Computed values

r2SCAN with a full core hole gives an O atom (neighbours Ga at 1.82 Å (which has 4 O), Zn at 2.04 Å (4 O), In at 2.15 Å (5 O); 4.0 Å from the defect) at an O vacancy (charge 0; the missing O was bonded to 2 In and 1 Zn; nearest metals Zn at 1.6 Å, In at 1.9 Å, In at 1.9 Å, Ga at 3.3 Å and Zn at 3.6 Å) in non-crystalline InGaZnO4 formed by cooling at 3 kelvin per picosecond (remark: such values missed their lab check; a learned potential made the glass) an O K-edge onset energy relative to that of the same atom in the defect-free cell of -0.25 eV and an O K-edge XAS centroid shift vs. the same atom in the defect-free structure of -0.05 eV.